Simulation summary

crystal, space group, case, theory, remark, result, expt.
hexagonal Cr2N, -, -, DFT (PBEsol), -, a-axis length 4.718 angstrom; unit cell dimension c 4.360 angstrom, "a = 4.805, c = 4.479 Å (hexagonal close-packed, N superlattice, N-rich end of homogeneity range)"
CdZn6S7, "R3m, No. 160", "point defect I_S (site 4 of 7), 1 of 21 replaced", r2SCAN meta-GGA, -, a-axis length 3.893 angstrom; unit cell dimension c 67.31 angstrom; average distance from the dopant site to its 4 nearest neighbors 2.791 angstrom; change in average atomic volume 3.509 %, -
InAl2BAs4, "R3m, No. 160", -, r2SCAN meta-GGA, -, a-axis length 3.950 angstrom; unit cell dimension c 39.09 angstrom, -
Au4CuGa, "Cmmm, No. 65", -, r2SCAN meta-GGA, -, a-axis length 4.206 angstrom; length of lattice vector b 10.92 angstrom; unit cell dimension c 4.211 angstrom; theoretical density 15.82 g/cm^3; ⟨d_NN⟩ 2.695 angstrom; shortest interatomic contact 2.692 angstrom, -
Hg2Zn3Se3Te2, "Cm, No. 8", -, r2SCAN meta-GGA, -, a-axis length 14.18 angstrom; length of lattice vector b 4.255 angstrom; unit cell dimension c 10.46 angstrom, -
Sn2WMo2S10, "P1, No. 1", "point defect Bi_Sn, 1 of 4 replaced", r2SCAN+rVV10, -, a-axis length 5.715 angstrom; length of lattice vector b 6.412 angstrom; unit cell dimension c 9.300 angstrom; average distance from the dopant site to its 6 nearest neighbors 2.766 angstrom; change in average atomic volume 1.666 %, -
Cd4S3Se, "R3m, No. 160", "point defect Ga_Cd (site 1 of 8), 1 of 24 replaced", r2SCAN meta-GGA, -, a-axis length 4.200 angstrom; unit cell dimension c 82.15 angstrom; average distance from the dopant site to its 4 nearest neighbors 2.353 angstrom; change in average atomic volume -0.248 %, -
Li2TeI6, -, "Sb substituting for Te in a sheet, 1 in 7", DFT (PBEsol), -, a-axis length 7.198 angstrom; height difference Δz between the highest and lowest atoms 3.411 angstrom; average distance from the dopant site to its 6 nearest neighbors 2.927 angstrom; areal strain based on area per atom -0.174 %, -
Hf2STe3, Pm, "As substituting for Te (site 2 of 3), 1 in 12", r2SCAN+D3(BJ), -, a-axis length 6.660 angstrom; length of lattice vector b 3.843 angstrom; unit cell dimension c 6.675 angstrom; average distance from the dopant site to its 3 nearest neighbors 2.633 angstrom; change in average atomic volume -2.353 %, -
CdHgTe2, "P3121, No. 152", "point defect Sb_Hg, 1 of 9 replaced", r2SCAN meta-GGA, -, a-axis length 4.555 angstrom; unit cell dimension c 21.57 angstrom; average distance from the dopant site to its 2 nearest neighbors 2.971 angstrom; change in average atomic volume -0.760 %, -
V3Rh2Pt, "P4/mmm, No. 123", -, r2SCAN meta-GGA, -, a-axis length 2.704 angstrom; unit cell dimension c 11.16 angstrom; theoretical density 11.26 g/cm^3; ⟨d_NN⟩ 2.651 angstrom; shortest interatomic contact 2.637 angstrom, -
Li2MgIr, P-43m, "Mn substituting for Mg (next to 4 Ir, 4 Li and 6 Mg), 1 in 8", r2SCAN meta-GGA, -, a-axis length 6.143 angstrom; average distance from the dopant site to its 14 nearest neighbors 2.868 angstrom; change in average atomic volume -0.511 %, -
Y3Sc2InN6, "Cm, No. 8", "point defect C_N (next to 2 In, 3 Sc and 1 Y), 1 of 12 replaced", r2SCAN meta-GGA, -, a-axis length 17.28 angstrom; length of lattice vector b 3.358 angstrom; unit cell dimension c 5.859 angstrom; average distance from the dopant site to its 6 nearest neighbors 2.352 angstrom; change in average atomic volume 1.061 %, -
Zn2VO4, "Imma, No. 74", "point defect Cu_Zn (6-fold site), 1 of 8 replaced", r2SCAN meta-GGA, doubtful, a-axis length 5.859 angstrom; length of lattice vector b 5.887 angstrom; unit cell dimension c 8.548 angstrom; average distance from the dopant site to its 6 nearest neighbors 2.088 angstrom; change in average atomic volume -0.256 %, -
Y5Si3, "I4/mcm, No. 140", -, r2SCAN meta-GGA, -, a-axis length 7.574 angstrom; unit cell dimension c 13.56 angstrom, -
SnGe2Si5, "P-42m, No. 111", "point defect Sb_Sn, 1 of 4 replaced", r2SCAN meta-GGA, -, a-axis length 5.638 angstrom; unit cell dimension c 5.611 angstrom; average distance from the dopant site to its 4 nearest neighbors 2.575 angstrom; change in average atomic volume -0.284 %, -